{"compound": "AgGaTe2", "space_group": "I-42d, no. 122", "system": "neutral missing Te atom (V_{Te}), Te-rich", "method": "r2SCAN+rVV10", "formation energy [eV]": 2.42}
{"compound": "YAgSi", "space_group": "P-62m", "system": "neutral Ag vacancy, Ag-rich", "method": "r²SCAN", "formation energy [eV]": 1.42}
{"compound": "Hf3AlN", "space_group": "Cmcm, no. 63", "system": "neutral missing N atom (V_{N}), N-rich", "method": "r²SCAN", "formation energy [eV]": 4.65}
{"compound": "VAu4", "space_group": "I4/m", "system": "neutral Au vacancy, Au-rich", "method": "r²SCAN", "formation energy [eV]": 0.86}
{"compound": "L12 Cu3Al", "space_group": "Pm-3m, no. 221", "system": "neutral missing Al atom (V_{Al}), Al-rich", "method": "r²SCAN", "formation energy [eV]": 1.78}
{"compound": "Tm5Si2Sb2", "space_group": "Cmce, no. 64", "system": "neutral missing Sb atom (V_{Sb}), Sb-rich", "method": "r²SCAN", "formation energy [eV]": 3.92}
{"compound": "BiSiTe3", "space_group": "P-31m", "system": "neutral Te vacancy, Te-rich", "method": "r2SCAN+rVV10", "formation energy [eV]": 1.87}
{"compound": "CsMn(SCN)3", "space_group": "P2_1/c, no. 14", "system": "neutral missing Cs atom (V_{Cs}), Cs-rich", "method": "r²SCAN", "formation energy [eV]": 3.82}
{"compound": "Zr5Sn3", "space_group": "P6_3/mcm, no. 193", "system": "neutral missing Zr atom (V_{Zr}), site 4d at 1/3 2/3 0, Zr-rich", "method": "r²SCAN", "formation energy [eV]": 2.24}
{"compound": "Zr4In2N", "space_group": "I41/amd", "system": "neutral Zr vacancy, site 8e at 0 0.25 0.79, Zr-rich", "method": "r²SCAN", "formation energy [eV]": 1.83}
{"compound": "Rb2CuVS4", "space_group": "Fddd, no. 70", "system": "neutral missing S atom (Va_{S}), S-rich", "method": "r2SCAN+rVV10", "formation energy [eV]": 3.19}
{"compound": "SrFe2As2", "space_group": "I4/mmm, no. 139", "system": "neutral missing As atom (V_{As}), As-rich", "method": "r²SCAN", "formation energy [eV]": 3.33}